Computed values

FeNi (P4/mmm) / DFT-PBE / average volume per atom: 11.4 A^3/atom
Nb2O8RuW (P-1) / WC / density of states N(E) averaged over approximately E_F ± 0.4 eV: 0.703 states/eV per atom
Sn3S4Se2 (P-3m1), Br substituting for Se, 1 in 8 / PBEsol+D3 / calculated maximum gap around the Fermi energy: 0.471 eV / calculated electronic gap between occupied and empty levels: 0.000 eV
α-cristobalite SiO2 (P41212), neutral He interstitial, 24-atom cell, Si-rich / DFT (LDA) (remark: doubtful: it includes the strain energy of another functional's geometry) / defect formation energy: 0.08 eV
IrO2 (iridium oxide) (P42/mnm), (100) facet, slab thickness = 6.7 Å / DFT-PBE / density of states N(E) averaged over approximately E_F ± 0.2 eV: 0.779 states/eV per atom
MgGeO3 (magnesium metagermanate) (C2/m) / MACE-MPA-0+D3(BJ) (machine-learned potential) / incompressibility: 142 GPa [observed: MgGeO3 (ilmenite, R-3): bulk modulus 195 GPa (diamond-anvil powder XRD)]
CaBe2Ge2 (P4/nmm), (100) surface, 10.1 Å film / PET-OMAD-S (machine-learned potential) / surface energy γ: 0.97 J/m²
molybdite (molybdenum trioxide), nanosheet, 1-layer slab / rev-vdW-DF2 / ionization energy: 8.68 eV [observed: MoO3 (Pnma): ionisation energy 9.5 eV]
AlGa4In3Sb8 (P3m1) / DFT-PBE / average volume per atom: 32.4 A^3/atom
WC-type VN (P-6m2), (11-20) surface, 6.9 Å film / DFT-PBEsol / workfunction: 4.16 eV [observed: VN (Fm-3m): work function 3.56 eV]
LaNiPtSi2 (I4mm) / PET-OMat-S (machine-learned potential) / isotropic shear modulus μ (Hill approximation): 42.08 GPa / Hill-averaged Young's modulus: 113.0 GPa / single-crystal elastic constant C11: 192.2 GPa / single-crystal elastic constant C12: 68.42 GPa / single-crystal elastic constant C13: 97.66 GPa / single-crystal elastic constant C33: 170.2 GPa
Li2NbO6Ta (R3), neutral lithium vacancy (V_Li) (site 1 of 2), supercell size: 40 atoms / mBJ / total spin magnetic moment of the cell: 1 Bohr magnetons / maximum site-projected spin moment: 0.188 Bohr magnetons
cubic perovskite barium titanate / DFT-r2SCAN / isotropic shear modulus μ (Hill approximation): 118.9 GPa / Hill-averaged Young's modulus: 292.6 GPa / ν (Hill average): 0.230 / isotropic aggregate V_P: 7.472 km s⁻¹ / v_t (polycrystal): 4.423 km s⁻¹ / Θ_D (elastic): 624.5 K [observed: Young's modulus 120 GPa (cubic, ceramic, above Tc); BaTiO3 (P4mm): Poisson's ratio 0.34 (ceramic, 298 K, about 99% dense, ultrasonic), longitudinal speed of sound 5.5 km/s (sample density 5.6 g/cm3), transverse speed of sound 3160 m/s (298 K, poled ceramic, constant D (piezoelectrically stiffened)); BaTiO3 (tetragonal, P4mm): shear modulus 67 GPa (polycrystal, 293 K)]
HfN8Zr5 (R-3m) / PET-OMat-S (machine-learned potential) / incompressibility: 196 GPa
Heusler Co2MnSi (110) (Fm-3m), slab thickness = 7.9 Å / DFT-PBEsol / workfunction: 4.90 eV
CrB-type YSi (Cmcm), (100) surface, 4.3 Å film / DFT-PBE / workfunction: 3.62 eV
La2OSSe (Pmn21) / HSE06@PBE / calculated E_gap: 2.99 eV
Ga2Ge2O7 (001) (C2/c), slab thickness = 4.6 Å / DFT-PBE / electron affinity: 4.19 eV
Cl6Cs2Ta (Fm-3m) / DFT-PBE / density of states N(E) averaged over approximately E_F ± 0.2 eV: 1.010 states/eV per atom
SSe3W2 (Cm), nanosheet, 2-layer slab / r2SCAN+D3(BJ) (remark: doubtful) / ionization energy: 5.23 eV
SrCu2Sb2 (P4/nmm), (100) surface, 6.8 Å film / DFT-r2SCAN / workfunction: 4.14 eV
GeTiO4 (P312) / B3LYP / calculated E_gap: 5.94 eV
cuprite cuprous oxide, neutral copper vacancy (V_Cu), O-rich limit, 24-atom supercell / vdW-DF-cx (remark: doubtful: it includes the strain energy of another functional's geometry) / defect formation energy: 0.05 eV
Co3Fe (001) (C2/c), slab thickness = 8.1 Å / AM05 (remark: doubtful: it includes the strain energy of another functional's geometry) / surface energy γ: 2.75 J/m²